gas-phase dissociative ionization e⁻ + MnCp(CO)(CNMe) → MnCp(CNMe)⁺ + CO + 2 e⁻, CNMe: methyl isocyanide | ωB97M-V//ωB97X-D3(BJ) (remark: not checked against measurements; a ground state's spin is unsure) | reaction threshold energy from thermochemistry at 0 K 5.84 eV
gas-phase ion-pair formation e⁻ + NbF5(OMe2) → NbF4(OMe2)⁺ + F⁻ + e⁻ | PBE0-D3(BJ)//ωB97X-D3(BJ) (remark: not checked against measurements) | reaction threshold energy from thermochemistry at 0 K 9.00 eV
gas-phase ion-pair formation e⁻ + As(NH2)(NHtBu)2 → As(NHtBu)2⁺ + NH2⁻ + e⁻ | PBE0-D3(BJ)//ωB97X-D3(BJ) (remark: not checked against measurements) | reaction threshold energy from thermochemistry at 0 K 7.86 eV
gas-phase EI fragmentation pathway SF<sub>5</sub>Br + e⁻ → SF<sub>4</sub>Br + F⁺ + 2e⁻ | CCSD(T)//ωB97X-D3(BJ) (remark: not checked against measurements; a species has a lower, rearranged form) | reaction threshold energy from thermochemistry at 0 K 21.71 eV
the gas-phase dissociative ionization e⁻ + ZnMe(NC4H8) → Zn(NC4H8)⁺ + CH3 + 2 e⁻, ligand: pyrrolidino | CCSD(T)//ωB97X-D3(BJ) (remark: not checked against measurements) | reaction threshold energy from thermochemistry at 0 K 10.45 eV
polar dissociation of an isolated BCl<sub>2</sub>(NC<sub>4</sub>H<sub>8</sub>) molecule to BCl(NC<sub>4</sub>H<sub>8</sub>)⁺ and Cl⁻ by electron impact, ligand: pyrrolidino | ωB97M-V//ωB97X-D3(BJ) (remark: not checked against measurements) | reaction threshold energy from thermochemistry at 0 K 7.80 eV
gas-phase dissociative ionization e⁻ + BH(iPr)2 → BH(iPr) + iPr⁺ + 2 e⁻ | r²SCAN-D4//ωB97X-D3(BJ) (remark: not checked against measurements) | reaction threshold energy from thermochemistry at 0 K 11.19 eV
gas-phase dissociative ionization e⁻ + Zr(vinyl)(NMe2)3 → Zr(vinyl)(NMe2)2 + NMe2⁺ (rearranged) + 2 e⁻ | B2GP-PLYP-D3(BJ)//ωB97X-D3(BJ) (remark: not checked against measurements) | reaction threshold energy from thermochemistry at 0 K 9.64 eV
gas-phase dissociative ionization e⁻ + Ru(MeCp)H → Ru(MeCp)⁺ + H + 2 e⁻ | CCSD(T)//ωB97X-D3(BJ) (remark: not checked against measurements; some of this molecule's thresholds have a large triples correction) | reaction threshold energy from thermochemistry at 0 K 8.82 eV
gas-phase dissociative electron attachment e⁻ + AlMe2(NC4H8) → AlMe2⁻ + NC4H8, ligand: pyrrolidino | PBE0-D3(BJ)//ωB97X-D3(BJ) (remark: not checked against measurements) | reaction threshold energy from thermochemistry at 0 K 3.02 eV
gas-phase ion-pair formation e⁻ + Ru(CO)(tBu-dad) → Ru(tBu-dad)⁻ + CO⁺ + e⁻, tBu-dad: 1,4-di-tert-butyl-1,4-diazabutadiene | PBE0-D3(BJ)//ωB97X-D3(BJ) (remark: not checked against measurements; a ground state's spin is unsure) | reaction threshold energy from thermochemistry at 0 K 15.99 eV
gas-phase dissociative electron attachment e⁻ + SbCl2(OiPr) → SbCl(OiPr) + Cl⁻ | PBE0-D3(BJ)//ωB97X-D3(BJ) (remark: not checked against measurements) | reaction threshold energy from thermochemistry at 0 K 0.03 eV